Computed values

compound, space group, system, theory, remark, result
hydroxylated α-Al2O3(0001) with a bridging OH density of 15.3 nm⁻², -, "band of the symmetric Mo-F stretch of F bonded to Mo (mixed with the bend of OH bonded to two Al; one mode per cell) at the reacting site after the step O-MoF5* + H2O → O-MoF4(OH)* + HF (earlier: MoF6 binds at O-H and loses F as HF), 1.4 nm² supercell", PBEsol, "such values missed their lab check in r2SCAN+rVV10; the product may have lower forms; less sure, as it couples to atoms that were held", vibrational frequency in the harmonic approximation 628 cm⁻¹
beta-Si3N4, -, "C_Si-B_Si pair, charge +1, Cs symmetry, local vibrational mode: the highest of 4 found about its light atoms, mainly a stretch of N-C", r2SCAN, further local modes may be missing, vibrational frequency in the harmonic approximation 1281 cm⁻¹; vibrational frequency in the harmonic approximation with the defect's C labelled as ¹³C rather than ¹²C 1250 cm⁻¹; harmonic LVM frequency for ¹⁵N instead of ¹⁴N at one nitrogen located 1.38 Å from the defect carbon 1272 cm⁻¹
wurtzite GaN, P63mc, "B on Ga's site next to F on N's site, charge 0, C3v symmetry, local vibrational mode: the 2nd highest of 5, 2-fold degenerate", PBEsol at r2SCAN's lattice, may lie within the host's longitudinal optical band, vibrational frequency in the harmonic approximation 785 cm⁻¹
hydroxylated monoclinic HfO2(-111) with terminal and bridging OH densities of 2.3 and 2.3 nm⁻² respectively, -, "band of the symmetric C-H stretch of CH3 bonded to N (2 modes per cell) at the reacting site after the step O-H* + SiMe2(NMe2)2 → O-SiMe2(NMe2)* + HNMe2, 1.3 nm² supercell", r2SCAN+rVV10, such values missed their lab check in r2SCAN+rVV10; the product may have lower forms, intensity-weighted ⟨ν̃_harm⟩ 2992 cm⁻¹; anharmonic frequency (Morse estimate) 2866 cm⁻¹; harmonic wavenumber after deuteration (H → D) 2151 cm⁻¹
cubic GaP, -, "N_P defect, charge 0, Td symmetry, local vibrational mode: the only one, 3-fold degenerate", PBEsol at r2SCAN's lattice, -, "ω_harm (64-site cell, 1 k-point) 470 cm⁻¹"
amorphous SiO2 with 4.1 OH per nm², -, "band of the symmetric C-H stretch of CH2 bonded to two C (mixed with the symmetric C-H stretch of CH3 bonded to O; one mode per cell) at the reacting site after the step O-H* + Si(nPr)(OMe)3 → O-Si(nPr)(OMe)2* + MeOH, 1.5 nm² cell", PBEsol, "such values missed their lab check in r2SCAN+rVV10; one small patch, and a learned potential made the glass; the product may have lower forms", vibrational frequency in the harmonic approximation 2942 cm⁻¹
otherwise adsorbate-free Si(001)(2×1), -, "band of the symmetric Si-H stretch of SiH2 bonded to two Si (one mode per cell) at the reacting site before the step SiH2* → Si* + H2(g) (bridging the two atoms of one dimer (Si and Si)), 2.4 nm² supercell", r2SCAN+rVV10, -, vibrational frequency in the harmonic approximation 2199 cm⁻¹; anharmonic frequency (Morse estimate) 2120 cm⁻¹; harmonic wavenumber after deuteration (H → D) 1572 cm⁻¹
alpha-Ge, -, "P_Ge-N_Ge pair, at the measured lattice, charge 0, C3v symmetry, local vibrational mode: the 2nd highest of 3, 2-fold degenerate", r2SCAN, -, "vibrational frequency in the harmonic approximation 345 cm⁻¹; ω_harm (64-site cell, 1 k-point) 349 cm⁻¹"
gaseous Ti(NH2)⁺, -, "triplet, cation of: amidotitanium", ωB97X-D3(BJ), -, harmonic wave number ν̃ of vibration 1 of 6 in order of increasing energy 526 cm⁻¹; harmonic wave number ν̃ of vibration 2 of 6 in order of increasing energy 644 cm⁻¹; harmonic wave number ν̃ of vibration 3 of 6 in order of increasing energy 736 cm⁻¹; harmonic wave number ν̃ of vibration 4 of 6 in order of increasing energy 1589 cm⁻¹; harmonic wave number ν̃ of vibration 5 of 6 in order of increasing energy 3516 cm⁻¹; harmonic wave number ν̃ of vibration 6 of 6 in order of increasing energy 3592 cm⁻¹
bixbyite In2O3, -, "Zn_In-N_O pair, charge +1, C1 symmetry, local vibrational mode: the only one, mainly a stretch of O-N", RPBE at r2SCAN's lattice, "its lab check passed, but had no case like this", vibrational frequency in the harmonic approximation 971 cm⁻¹
gaseous CrBr3, -, name: chromium tribromide, ωB97X-D3(BJ), -, harmonic wave number ν̃ of vibration 1 of 6 in order of increasing energy 59 cm⁻¹; harmonic wave number ν̃ of vibration 2 of 6 in order of increasing energy 66 cm⁻¹; harmonic wave number ν̃ of vibration 3 of 6 in order of increasing energy 67 cm⁻¹; harmonic wave number ν̃ of vibration 4 of 6 in order of increasing energy 241 cm⁻¹; harmonic wave number ν̃ of vibration 5 of 6 in order of increasing energy 405 cm⁻¹; harmonic wave number ν̃ of vibration 6 of 6 in order of increasing energy 406 cm⁻¹
InGaZnO4, P2/m, "Al on Ga's site next to Si on Ga's site, Ga and Zn ordered in rows, charge +1, C1 but nearly Cs symmetry, local vibrational mode: the 2nd highest of 6", RPBE at r2SCAN's lattice, "its lab check passed, but had no case like this", vibrational frequency in the harmonic approximation 847 cm⁻¹
"NH2/H-terminated AlN(10-10) (one NH2 on each surface Al, one H on each surface N)", -, "band of the Al-N stretch of NH2 bonded to Al and Hf (mixed with the motion of the slab's own bonds; one mode per cell) at the reacting site after the step N-H* + Hf(NMe2)4 → N-Hf(NMe2)3* + HNMe2, 0.9 nm² supercell", PBEsol, the product may have lower forms, vibrational frequency in the harmonic approximation 665 cm⁻¹
gaseous GaH2Cl⁺, -, "doublet, cation of: chlorodihydridogallium", ωB97X-D3(BJ), -, harmonic wave number ν̃ of vibration 1 of 6 in order of increasing energy 265 cm⁻¹; harmonic wave number ν̃ of vibration 2 of 6 in order of increasing energy 436 cm⁻¹; harmonic wave number ν̃ of vibration 3 of 6 in order of increasing energy 487 cm⁻¹; harmonic wave number ν̃ of vibration 4 of 6 in order of increasing energy 575 cm⁻¹; harmonic wave number ν̃ of vibration 5 of 6 in order of increasing energy 1255 cm⁻¹; harmonic wave number ν̃ of vibration 6 of 6 in order of increasing energy 2175 cm⁻¹
gaseous GaHCl⁺, -, "singlet, cation of: chlorohydridogallium", ωB97X-D3(BJ), -, harmonic wave number ν̃ of vibration 1 of 4 in order of increasing energy 473 cm⁻¹; harmonic wave number ν̃ of vibration 2 of 4 in order of increasing energy 474 cm⁻¹; harmonic wave number ν̃ of vibration 3 of 4 in order of increasing energy 536 cm⁻¹; harmonic wave number ν̃ of vibration 4 of 4 in order of increasing energy 2197 cm⁻¹
gaseous MoCl(OH)⁺, -, "quartet, cation of: chloro(hydroxo)molybdenum", ωB97X-D3(BJ), -, harmonic wave number ν̃ of vibration 1 of 6 in order of increasing energy 114 cm⁻¹; harmonic wave number ν̃ of vibration 2 of 6 in order of increasing energy 482 cm⁻¹; harmonic wave number ν̃ of vibration 3 of 6 in order of increasing energy 484 cm⁻¹; harmonic wave number ν̃ of vibration 4 of 6 in order of increasing energy 641 cm⁻¹; harmonic wave number ν̃ of vibration 5 of 6 in order of increasing energy 848 cm⁻¹; harmonic wave number ν̃ of vibration 6 of 6 in order of increasing energy 3766 cm⁻¹